Calculations on the etch step (*O)3Si(SH) + HF(g) + H2O(g) → (*O)3SiF + H2O(g) + H2S(g) (HF replacing SH, with H2O as the proton's relay) on hydroxylated (101) face of α-cristobalite (SiO2) bearing 4.9 Q³ silanols per nm² (cell area 1.63 nm²) with HSE06-D3(BJ)//r2SCAN+rVV10 with a ωB97M-V cluster correction (remark: not checked against measurements) yield a co-adsorption energy of both molecules before reaction (negative if bound) of -1.25 eV.

Calculations on an added O atom (bonded to 2 Si at 1.61 to 1.64 Å with an angle of 140°; 0.1 Å into the amorphous SiO2 from the interface) at an N dangling bond (backed by two Si) with O in place of the N (charge 0; 0.1 Å into the amorphous SiO2 from the interface) in a stack of nitrided SiO2/Si(110) with r2SCAN ΔSCF on HSE06 geometries (remark: atoms' shifts narrowly missed their lab check; one small model of the interface) yield a core-level O 1s binding-energy shift (relative to the mean line inside the amorphous SiO2 without the defect) of -1.05 eV.

With r2SCAN+rVV10 with HSE06 band edges, we obtain for vanadium (V, which isn't a vacancy) on Hf's site in 1T-HfS2 (P-3m1) (in the growth that favours it most, with chemical potentials relative to the elements of -2.93 eV for V and -5.1 eV for Hf) (remark: a lower state may be missing; not checked against measurements) a formation energy with Fermi level at valence band top (charge -2) of 2.88 eV.

Calculations on an O atom (bonded to 3 Ga at 1.87 to 1.88 Å) in amorphous In-Ga oxide (In:Ga = 1:5) (defect-free, quenched sample 3) with DFT-r2SCAN (remark: such values missed their lab check; a learned potential made the glass) yield a quadrupole coupling C_Q of ¹⁷O of 6.12 MHz and a field-gradient asymmetry η of 0.36.